Formula; Space group; Case; Theory; Remark; Result
layered hexagonal GaN kept flat, O substituting on 6.25% of the anion sites, with vacancies on 2.08% of the cation sites compensating; -; Ga47N45O3 cell at its equilibrium lattice parameters; r²SCAN+rVV10; not checked against measurements; energy relative to the wurtzite phase 450.5 meV per formula unit
wurtzite ZnO with uncompensated vacancies on 6.25% of the O sites; -; stress-free, Zn48O45 cell, uniform polarization reversal through the layered hexagonal structure; r2SCAN; not checked against measurements; "switching barrier 132.9 meV per formula unit; energy of the reversed state relative to the start, with the dopants left in place 0.0 meV per formula unit; spontaneous polarization (half the charge switched along c) 86.3 μC/cm²"
hexagonal BN; -; beryllium atom occupying a boron lattice site; HSE06; not checked against measurements; emission width at 300 K (electron capture at charge 0) 0.53 eV
wurtzite AlN co-doped with Mg (16.7% of cation sites) and Ta (8.33% of cation sites); -; (0001) epitaxial film, -1% biaxial strain, alloy modeled by one Al36Mg8Ta4N48 SQS; PBEsol; the same calculation in HSE06 missed its lab check; calculated band gap (counting any defect levels) 1.88 eV
ordered Ge0.25Si0.75; P-4m2; oxygen atom occupying a germanium lattice site, ordered phase of the alloy; DD-RSH-CAM; this method missed its lab check; "highest stable charge 0.00 e; lowest stable charge -1 e"
CHCHC(O)CHC + O → CCHC(O)CHC + OH reaction with all species adsorbed on Ru(0001); -; -; harmonic transition-state theory on optB88-vdW//rev-vdW-DF2; the same calculation in rev-vdW-DF2 missed its lab check on barriers; "log10 of the forward rate constant in s⁻¹ (200 °C, per site at unit coverages) -1.9; log10 of the forward rate constant in s⁻¹ (300 °C, per site at unit coverages) 0.8; log10 of the forward rate constant in s⁻¹ (400 °C, per site at unit coverages) 2.7; log10 of the backward rate constant in s⁻¹ (300 °C, per site at unit coverages) 4.3"
gas-phase reaction SeHBr → SeH + Br; -; -; a collision-limit estimate on ωB97M-V//PBE0-D3(BJ); not checked against measurements; "log10 of an upper bound on the high-pressure rate constant in s⁻¹ (200 °C) -6.4; log10 of an upper bound on the high-pressure rate constant in s⁻¹ (300 °C) -2.6; log10 of an upper bound on the high-pressure rate constant in s⁻¹ (400 °C) 0.0"
gas-phase reaction CH3CH2OH + Si(O)(OSiH3)2 → Si(OH)(OSiH3)2(OCH2CH3); -; "second reactant: a molecular model of a silanone, which is an Si=O; surface modeled: silica"; PW6B95-D3(BJ)//ωB97X-D3(BJ); not checked against measurements; reaction enthalpy at 298 K -300.2 kJ/mol
glassy InGaZnO4; -; O atom (bonded to 3 In and 1 Zn at 2.02 to 2.34 Å), defect-free, melt-quenched sample 8; r2SCAN; "such values missed their lab check; a learned potential made the glass"; "quadrupole coupling C_Q of ¹⁷O -1.91 MHz; field-gradient asymmetry η 0.48"
Ni13Lu4C4; Cmmm; relaxed using the r2SCAN functional, c the shortest axis and b the longest; PBEsol; -; ballistic conductance per area (across the (111) plane) 0.290 ×10¹⁵ S/m²
MoO2Cl2 adsorbed on hydroxylated monoclinic HfO2(-111), with 2.3 terminal OH, 2.3 bridging OH and 2.3 H2O per nm²; -; adsorbed without dissociation, 0.76/nm²; r²SCAN+rVV10; a bond of the surface opens; "shortest bond from adsorbate Mo to surface O 2.01 Å; shortest bond from adsorbate O to surface Hf 2.19 Å; shortest hydrogen bond (O-H···Cl, from the surface's H to the acceptor) 2.05 Å; largest change in Mo-Cl bond length on adsorption 0.297 Å; largest change in Mo-O bond length on adsorption 0.093 Å"
In_S in free-standing monolayer 2H-WS2; -; -; HSE06; "a lower bound, as the guest's own compounds aren't counted; not checked against measurements"; "formation energy when neutral (W-rich, with In from solid In) 2.03 eV; formation energy when neutral (S-rich, with In from solid In) 3.41 eV"
an O vacancy in amorphous In-Ga-Zn oxide (In:Ga:Zn = 1:4:1); -; Fermi level at the conduction band minimum, against ½O2; HSE06; "a learned potential made the glass; not checked against measurements"; standard deviation over sites of the formation energy (charge +2) 0.67 eV
O-vacancy defect near the interface between HfO2 and Si(001); -; 3.8 Å inside amorphous HfO2 from interface 1 between HfO2 and the upper (001) surface of Si, 4-fold Hf-coordinated site; HISS; "one site in one model; one charge is only metastable; not converged with the cell's size; a lower structure may be missing; the same calculation in HSE06 missed its lab check"; "transition level above valence band of Si (+2/+1) 2.29 eV; transition level above valence band of Si (+2/0) 2.20 eV"
wurtzite GaN; P63mc; Co on Ga's site, charge -1, spin 3/2, about C3v symmetry, nucleus: Ga with 4 N at 1.91 to 1.96 Å, 3.18 Å from the atom with the most spin, mean of 6 alike; HSE06; -; "quadrupole coupling eQVzz/h of ⁶⁹Ga -13.1 MHz; field-gradient asymmetry η 0.16; net spin on the atom (in its Voronoi cell) 0.004 electrons; net d spin on the atom (in its PAW sphere) 0.002 electrons"
barium–hafnium neutral-atom pair in isolation; -; lowest potential curve found, separated-atom asymptote set to zero; scalar-relativistic MP2; "not checked against measurements; lacks spin-orbit coupling, which matters here"; "interaction energy (1.1 Å apart) 201.5 eV; interaction energy (1.2 Å apart) 134.2 eV; interaction energy (1.3 Å apart) 90.33 eV; interaction energy (1.4 Å apart) 60.66 eV; interaction energy (1.5 Å apart) 40.77 eV; interaction energy (1.6 Å apart) 27.42 eV"